DFT results

According to ωB97X-D3(BJ), gaseous InHMeCl⁺ (doublet, cation of: chlorohydrido(methyl)indium) has an In–H distance (center to ligand) of 1.662 Å, a R_In–C of 2.513 Å, a R_In–Cl of 2.227 Å, a C–In–Cl valence angle of 97 degrees, a C–In–H valence angle of 103 degrees and a Cl–In–H valence angle of 160 degrees.
According to ωB97X-D3(BJ), gaseous InHFCl⁺ (doublet, cation of: chlorofluorohydridoindium) has a R_In–H of 1.644 Å, a R_In–F of 1.879 Å, a R_In–Cl of 2.666 Å, a Cl–In–F valence angle of 81 degrees, a Cl–In–H valence angle of 113 degrees and a F–In–H valence angle of 165 degrees.